Simulation summary

| Crystal | Space group | System | Theory | Remark | Result |
|---|---|---|---|---|---|
| Ti₂HfN₃ | I4/mmm | - | DFT (PBE) | - | a 3.091 Å; unit-cell parameter c 13.12 Å; mass per unit volume 8.377 g/cm³; ⟨dNN⟩ 2.106 Å; shortest Hf–neighbor distance in the first coordination shell 2.186 Å; longest Hf bond length in the first coordination shell 2.202 Å |
| Mo₂W₂S₃Se₅ | P3m1 | - | PBE+D3(BJ) | - | cell volume per atom 18.8 Å³ per atom |
| Al₃RhRu₄Ti₂ | P4mm | - | PET-OMAD-S (machine-learned potential) | - | cell volume per atom 13.5 Å³ per atom |
| PbSnSSe | Pmm2 | -2.25% biaxial strain in the (001) plane | PET-OMat-S (machine-learned potential) | without LO-TO splitting | highest phonon wavenumber at q = 0 (without LO–TO splitting) 167 cm^-1 |